DFT results

* GaAs (gallium(III) arsenide), Te-for-As substitution next to an O-for-As substitution (Te_As–O_As), charge +1, spin 1/2, about C1 symmetry, nucleus: As with 4 Ga at 2.42 to 2.46 Å, 2.46 Å from the atom with the most spin: r2SCAN on HSE06 geometries (remark: this charge is never the stable one) CQ(⁷⁵As) -17.7 MHz, Voronoi spin population of the atom 0.053 electrons